Crystal, Space group, System, Functional, Remark, Result
hydroxylated α-Al2O3(0001) surface with 15.3 bridging OH groups per nm², -, "C atom (bonded to 2 H, C and Zn; one of 2 alike) of intact adsorbed ZnEt2, at a coverage of 0.73/nm²", PBEsol ΔSCF on r²SCAN+rVV10 geometries, "its lab check passed, but had no case like this", binding energy E_b of the carbon 1s level with respect to the vacuum level of the surface without adsorbates (calibrated to one measured line) 288.03 eV
gaseous Fe(C6H6), -, name: (benzene)iron, ωB97X-D3(BJ), -, distance from central Fe to ligand C 2.069 Å
Ir(CH3C(O)CHC(CH2)O) adsorbed on Al/Ir-terminated IrAl(110), -, -, rev-vdW-DF2, -, shortest Ir–Al bond length between adsorbate and surface 2.27 Å; d_min(Ir_ads-Ir_surf) 2.58 Å; shortest O–Al bond length between adsorbate and surface 1.88 Å; shortest C–Ir bond length between adsorbate and surface 2.20 Å; shortest O–Ir bond length between adsorbate and surface 2.26 Å; d(Ir–C) in the adsorbate 2.13 Å
bcc-Mo Σ11[1-10](332) STGB with F impurities, -, "interstitial impurity, 4.3 impurity atoms per nm²", PBEsol + Landauer transport, the same calculation in r2SCAN missed its lab check on pure metals' clean boundaries; may not be converged, solute contribution to the specific grain boundary resistance 0.126 fΩ m²; specific resistance (resistance × area) 1.01 fΩ m²; R̄ 55.8 %; G/A (Landauer) 0.5511 ×10¹⁵ S/m²
"H⁻ formation from gaseous GaH(OH)2 by electron-induced ion-pair dissociation, leaving Ga(OH)2⁺", -, -, CCSD(T)//ωB97X-D3(BJ), not checked against measurements, thermodynamic threshold energy at 0 K 10.48 eV
InGaZnO4 in a low-density amorphous state at 5.53 g/cm³, -, "O atom (bonded to 2 In and 2 Zn; 3.66 Å from the defect) at interstitial H (charge -1; as a hydroxyl; nearest metals In at 2.6 Å, In at 2.7 Å, In at 2.9 Å, Ga at 3.1 Å and In at 3.3 Å)", LAK on r²SCAN geometries, "such values missed their lab check; a learned potential made the glass; metals trap two of the electrons, and in HSE06 such forms are almost never as stable as charge +1", ¹⁷O QCC (C_Q) 3.22 MHz
"methylated amorphous SiO2 (a model of SiOCH), with 2.8 Si-CH3 and 1.4 OH per nm², carrying the product of O-H* + Ru(cymene)(chd) → O-Ru(cymene)(chd·H)*", -, "reaction Ru(cymene)(chd·H)* + H2 → RuH(cymene)* + chd·H2, simulation cell cross-section 1.45 nm²", r²SCAN+rVV10, not checked against measurements; one patch of a glass that a learned potential made; the slab may have a lower form, "final-state energy with products adsorbed, relative to reactants at infinite separation 0.02 eV; reaction energy from the separated reactants to the separated products 0.48 eV; E_des of the gaseous product 0.46 eV"
wurtzite AlN, P63mc, "C on N's site next to Ti on Al's site, in its lowest form at each charge", DFT (r2SCAN), not checked against measurements, "relaxation volume of the defect with charge +1, electron chemical potential at the VBM 6.1 Å^3; relaxation volume (charge state +1, electron reservoir at the CBM) 12.8 Å^3; rate of change of the formation energy with equibiaxial tensile strain in (001), charge +1, Fermi level at the top of the valence band -120 meV/%; strain coefficient of the formation energy for uniaxial stress along [100], tension positive, charge state q = +1, E_F = VBM -43 meV/%"
baddeleyite-type HfO2, -, "interstitial molybdenum (Mo(i)), spin state with total moment 0 μB for defect charge +6 and 1 μB for defect charge +5", DD-r²SCAN, an unsure charge correction; such values missed their lab check, "E(q = +6, R_eq of q = +5) − E(q = +6, R_eq of q = +6) 0.90 eV; Huang–Rhys factor S for relaxation in charge state +6 from the geometry of charge state +5 22; effective vibrational quantum ħΩ at charge +6 along the generalized coordinate Q between charge states +6 and +5 34 meV; E(q = +5, R_eq of q = +6) − E(q = +5, R_eq of q = +5) 0.96 eV; Huang–Rhys factor S for relaxation in charge state +5 from the geometry of charge state +6 23; effective vibrational quantum ħΩ at charge +5 along the generalized coordinate Q between charge states +6 and +5 34 meV"
zinc-blende GaSb, -, gallium-site manganese (MnGa), r²SCAN+rVV10, -, "no. of unpaired electrons for defect charge 0 4; no. of unpaired electrons for defect charge -1 5; on-site magnetic moment of Mn in the 0 charge state, integrated over the PAW sphere 4.12 μ_B; on-site magnetic moment of Mn in the -1 charge state, integrated over the PAW sphere 4.20 μ_B"
Ge substituting for W in amorphous WN, -, mean value over the sites sampled, PBEsol on r²SCAN geometries, not checked against measurements; a learned potential made the glass; some hops don't start from their lowest state; only 1 site gave a value; sites were chosen for an easy hop of the host's atom, "Q − Q_self for the vacancy hop, with W as the self-diffusing atom (barrier difference less binding) -1.36 eV"
single-layer SnSe with the SnS-type structure, -, "biaxial strain of -1%, optimized from a polar starting geometry", HSE06 on r²SCAN+rVV10 geometries, not checked against measurements, theoretical E_g 1.49 eV